| Formula | Symmetry | System | Theory | Remark | Result |
|---|---|---|---|---|---|
| bare Cu(100) | - | ordered monolayer of the thiol C8H18S (R-SH → RS* + ½ H2, R = octyl) | rev-vdW-DF2 | not checked against measurements; without the metal adatoms that real thiolates bind; a small difference, which magnifies errors | reaction energy per additional molecule as coverage goes from 3.94 to 4.51 nm⁻² (negative if favourable) -1.7 eV; reaction energy per additional molecule as coverage goes from 4.51 to 5.26 nm⁻² (negative if favourable) -1.8 eV |
| amorphous In-Ga oxide (In:Ga = 1:5) | - | Ga atom (neighbours O at 1.84, 1.86, 1.87 and 1.88 Å; nearest metal Ga at 3.09 Å; 3.85 Å from the defect) at an O vacancy (charge +1; the missing O was bonded to 3 Ga; nearest metals Ga at 1.7 Å, Ga at 2.7 Å, Ga at 2.7 Å, Ga at 3.2 Å and Ga at 3.3 Å) | HSE06 on r2SCAN geometries | not checked against measurements; a learned potential made the glass; this method's Ga and In couplings were 30 to 70% too small in two measured radicals; the isotropic part lacks core polarization; this form is never the stable one in HSE06 | A_iso(⁶⁹Ga) 35.3 MHz; ⁶⁹Ga principal HFCC (smallest in magnitude) 34.1 MHz; ⁶⁹Ga hyperfine tensor eigenvalue of second-largest magnitude 35.0 MHz; principal ⁶⁹Ga hyperfine coupling constant of largest magnitude 36.9 MHz |
| lanthanum-doped zinc blende Ga0.75Sc0.25N, 12.5 at.% on the cation sublattice | - | fully relaxed, single Ga30Sc12La6N48 SQS | r2SCAN+rVV10 | - | effective coordination of N atoms 3.7; average bond length lav of N 2.013 angstrom |
| glassy InGaZnO4 | - | Zn atom (bonded to 5 O; 3.39 Å from the defect) at interstitial H (charge -1; as H on metal; nearest metals In at 1.9 Å, Ga at 2.0 Å, Zn at 2.6 Å, Ga at 3.1 Å and Zn at 3.4 Å) | LAK on r2SCAN geometries | such values missed their lab check; a learned potential made the glass; usually not the lowest form at this charge | nuclear quadrupole coupling constant C_Q of ⁶⁷Zn 20.5 MHz |
| HfCuGe2 | P4/nmm | r2SCAN structure | r2SCAN+SOC + Boltzmann transport with a constant mean free path | the same calculation in r2SCAN missed its lab check | 295 K ordinary Hall coeff. (low field, B along a, − for electrons, + for holes) 5.43 ×10⁻¹⁰ m³/C; low-field ordinary RH (295 K, H ∥ c) 1.68 ×10⁻¹⁰ m³/C; ordinary RH at 295 K (low-field limit, directional average, negative if electron-like) 4.18 ×10⁻¹⁰ m³/C |
| an O vacancy near the interface of amorphous HfO2 on amorphous InGaZnO4 | - | 2.4 Å into the amorphous InGaZnO4 from interface 1, total charge +1, reaction: H in the O vacancy → the vacancy + H on a nearby anion | HSE06 + transition-state theory with a kT/h prefactor | one path at one site in one model; the products have a lower arrangement; not checked against measurements | log10 of the reverse-reaction rate per second with zero-point vibrational energy correction, 125 °C 8.2; log10 of the reverse-reaction rate per second with zero-point vibrational energy correction, 400 °C 10.4 |
| amorphous Si3N4 film surface with NH2 and NH site densities of 4.3 and 4.3 nm⁻², respectively | - | reaction N-H* + MoO2Br2 → N-MoO2Br* + HBr at a full inhibitor layer of acetylacetone (enol) (bound by Hacac + NH2* → C5H7O2* + NH3; 3.4 per nm²), 1.16 nm² periodic slab model | r2SCAN+rVV10 | not checked against measurements; its edge-sharing tetrahedra may be unusually reactive; one patch of a glass that a learned potential made; other bonds change too; the separated products may be too high; the slab has a lower form | overall reaction energy, separated reactants to separated products 0.86 eV |
| GeSi3 | P-4m2 | Cr on Si's site, an ordered alloy, on the 2g site with 2 Si + 2 Ge neighbours at a mean 2.38 Å | DD-RSH-CAM | - | closest chromium–silicon distance, charge state 0 2.47 angstrom; Cr off-site displacement, q = 0 0.03 angstrom; closest chromium–silicon distance, charge state -1 2.45 angstrom; Cr off-site displacement, q = -1 0.13 angstrom |
| reaction CoCp(CO)2(g) + 2 Al(C2H5)3(g) → CoAl(s) + Al(C2H5)2Cp(g) + 2 C2H4(g) + 2 C2H6(g) + 2 CO(g) | - | - | RPBE//rev-vdW-DF2 | this method missed its lab check, putting depositions too far uphill | reaction energy (electronic) 0.19 eV; reaction free energy ΔG(T = 200 °C, pi = 1 bar for each gas) -2.40 eV; reaction free energy ΔG(T = 300 °C, pi = 1 bar for each gas) -2.90 eV; reaction free energy ΔG(T = 400 °C, pi = 1 bar for each gas) -3.39 eV |
| the aqueous cleavage of the Zr-N bond of Zr(OH)3-NH2 (a cluster model of the oxidised surface of a nitride of Zr) by HF2⁻ | - | 3 further explicit waters, etchant at 1 mol/L, a path on which the metal first binds the new group | r2SCAN-D4/SMD//B3LYP-D4 | this method missed its lab check; includes the metal's uptake of water; the metal may hold too few waters | G_rel of the reactant complex (RC) at 25 °C, with the infinitely separated reactants set to zero -93.7 kJ mol⁻¹; Gibbs free energy of the first transition state (Zr-F bond formation) relative to the separated reactants at 25 °C -64.2 kJ mol⁻¹; Gibbs free energy at 25 °C of intermediate Int1 (after the metal binds a new ligand other than water, before bond cleavage) referenced to the infinitely separated reactants -129.2 kJ mol⁻¹; free energy of the second transition state (formation of the Zr–F bond) relative to the isolated reactants at 25 °C -102.7 kJ mol⁻¹; G_rel of intermediate 2 after coordination of a new non-water ligand to the metal and before bond cleavage (25 °C, reference: separated reactants) -154.7 kJ mol⁻¹; Gibbs free energy of TS3 (Zr-N bond cleavage) relative to the separated reactants at 25 °C -113.0 kJ mol⁻¹ |
| CH3N(CH2)CH3 adsorbed on W(110) | - | - | optB88-vdW//rev-vdW-DF2 | the same calculation in rev-vdW-DF2 missed its lab check | formation energy taking CH4(g), NH3(g) and H2(g) as reference states 1.32 eV |
| sinoite (Si2N2O) | - | hydrogen interstitial defect paired with antisite oxygen on the nitrogen sublattice, charge -1, spin 1/2, about C1 symmetry, nucleus: N with 3 Si at 1.72 to 1.81 Å, 3.58 Å from the atom with the most spin | PBEsol on HSE06 geometries | this charge is never the stable one | isotropic ¹⁴N hfcc 14.9 MHz; ¹⁴N dipolar HFCC A_dip (A∥ = A_iso + 2A_dip) 0.69 MHz; CQ(¹⁴N) -2.28 MHz; spin-up minus spin-down electron count in the atom's Voronoi cell 0.029 electrons |